When VCoIrAl in F-43m, No. 216 is calculated with r²SCAN+SOC, the m_orb(Co) for M ∥ a is 0.015 μB and the m_orb(Ir) for M ∥ a is -0.009 μB.